## Ge3P4 (I-42m)
a fit to the RPA's screening (on r²SCAN's bands) results
range-separation parameter: 1.25 Å⁻¹

## Mn3Ni2Rh (P-3m1)
DFT-r2SCAN results
bulk modulus B0: 173 GPa

## Zr4N5 (I4/m)
DFT-r2SCAN results
ρ: 6.15 g/cm³
energy relative to the most stable decomposition products: 56 meV atom⁻¹
cohesive energy (E_coh): 6.97 eV atom⁻¹
DOS at the Fermi level: 0.19 per eV per atom

## In₈Sr₃BaGe₁₅ (R3)
DFT-r2SCAN results
magnetization M: 0.0 Bohr magnetons per atom

## mercurous molybdate (Hg₂MoO₄) (P2/c)
DFT-HSE06 results
calculated lowest direct bandgap: 4.00 eV
calculated band gap with SOC: 3.69 eV
ρ: 6.15 g/cm³
energy relative to the most stable decomposition products: 13 meV atom⁻¹

## Y2ZnO2 (I4/mmm)
DFT-r2SCAN results
ΔEf: -2.6 eV atom⁻¹

## alpha-germanium telluride, temperature: 900, bands: hse06, carriers: electrons, doping: 19
strained cells' levels (r²SCAN, without spin-orbit coupling) results
CBM deformation potential E_def: 2.5 eV

## indium monosulfide (InS) (C2/m), carriers: electrons
HSE06 with spin-orbit coupling where it matters, at 300 K results
electron density-of-states effective mass (HSE06): 0.60 m_e